Computed values

rev-vdW-DF2 run on the reaction MoF6(g) + 6 SiH(CH3)3(g) → Mo(s) + 6 SiF(CH3)3(g) + 3 H2(g) (remark: this method missed its lab check, putting depositions too far uphill) finished: reaction energy (electronic) = -6.89 eV, Gibbs free energy of reaction at 200 °C and 1 bar partial pressure of each gas = -8.08 eV, Gibbs free energy of reaction at 300 °C and 1 bar partial pressure of each gas = -8.30 eV, Gibbs free energy of reaction at 400 °C and 1 bar partial pressure of each gas = -8.54 eV
RPBE//rev-vdW-DF2 run on the reaction Ir(MeCp)(chd)(g) + 9/4 N2H4(g) → Ir(s) + C6H6(g) + 9/2 HCN(g) + 15/4 H2(g) + 3/2 CH4(g), chd: 1,3-cyclohexadiene (remark: this method missed its lab check, putting depositions too far uphill) finished: reaction energy (electronic) = 1.85 eV, Gibbs free energy of reaction at 200 °C and 1 bar partial pressure of each gas = -4.60 eV, Gibbs free energy of reaction at 300 °C and 1 bar partial pressure of each gas = -5.68 eV, Gibbs free energy of reaction at 400 °C and 1 bar partial pressure of each gas = -6.77 eV
r2SCAN+rVV10//rev-vdW-DF2 run on reaction Ni(tmeda)Cl2(g) + H2O(g) → Ni(s) + tmeda(g) + 1/2 O2(g) + 2 HCl(g), tmeda: tetramethylethylenediamine (remark: this method missed its lab check, putting depositions too far uphill) finished: reaction energy (electronic) = 3.90 eV, Gibbs free energy of reaction at 200 °C and 1 bar partial pressure of each gas = 2.47 eV, Gibbs free energy of reaction at 300 °C and 1 bar partial pressure of each gas = 2.23 eV, Gibbs free energy of reaction at 400 °C and 1 bar partial pressure of each gas = 1.99 eV